First-principles data

DFT (PBE) run on MoRu2Al (Fm-3m) finished: elastic stiffness coefficient c44 = 108.9 GPa, isotropic Poisson ratio (VRH) = 0.344, v_L (polycrystal) = 6.158 km s⁻¹, S-wave velocity of the polycrystalline material = 3.004 km s⁻¹, θ_D from the mean sound velocity = 414.1 K
GFN1-xTB (tight binding) run on TiMoS3Se (P3m1), uniaxially strained by -1% along [11-20] (remark: doubtful: it relaxed to a cell whose proportions differ from the given one's by over 8%) finished: E_strained − E_unstrained = 0.578 meV/atom, σ_uniaxial (tensile > 0) = -1.095 GPa
DFT (PBEsol) run on Pt2Ni2GeSi3 (Pm) finished: volume = 13.7 Å³ per atom
DFT (PBEsol) run on InAlP2 (P3m1), lattice fixed to that of GaAlP2 finished: Voigt–Reuss–Hill shear modulus = 31.09 GPa, aggregate Young's modulus Y (VRH) = 85.89 GPa, elastic stiffness coefficient c11 = 165.2 GPa, elastic stiffness coefficient c12 = 105.5 GPa, elastic stiffness coefficient c13 = 86.18 GPa
PW91 run on CsTiBr3 (P63/mmc), (0001) plane strained biaxially by +1% finished: density of electronic states g(E) within roughly 0.2 eV on either side of the Fermi level = 0.560 states/eV per atom, spin polarization near E_F = 80.85 %
DFT (PBE) run on BaPbSn2O6 (Amm2), ε_biax = +1% in the (001) plane, all other strains zero finished: average electron effective mass = 0.22 m0
SevenNet-0 (machine-learned potential) run on Co3IrSiGe (Pm) finished: lowest zone-center optical phonon frequency (negative if imaginary) = 59.13 cm-1
revPBE+D3 run on Bi2Sb2S3Se3 (R3m), +0.5% uniaxial strain along [1-100] finished: harmonic average of the effective mass of holes over crystal directions = 0.235 m0, E_strained − E_unstrained = 0.131 meV/atom, σ_uniaxial (tensile > 0) = 0.313 GPa
PET-OMat-S (machine-learned potential) run on CsAgCl2 (P-3m1) finished: heat of formation = -1.26 eV per atom
DFT (PBEsol) run on Hf5Co4Ni (P4/mmm), (001) plane strained biaxially by +2% finished: density of electronic states g(E) within roughly 0.2 eV on either side of the Fermi level = 1.002 states/eV per atom, highest spin magnetic moment among all atomic sites = 0.000 μ_B, mean biaxial stress (tension positive) = 5.283 GPa
RPBE run on hcp Mg (P63/mmc), at 0.5 GPa finished: density of electronic states g(E) within roughly 0.2 eV on either side of the Fermi level = 0.434 states/eV per atom, orientationally averaged unscreened plasma frequency = 7.605 eV, ω_p (basal plane) = 7.424 eV, Drude plasma frequency for light polarized along c = 7.954 eV, direction-averaged ρλ = 9.696 10⁻¹⁶ Ω m², ρλ perpendicular to the c-axis = 9.977 10⁻¹⁶ Ω m²
GFN1-xTB (tight binding) run on In3PAs2 (P3m1), uniaxially strained by -2% along [0001] (remark: without LO-TO splitting) finished: ω_max(Γ) = 338 cm-1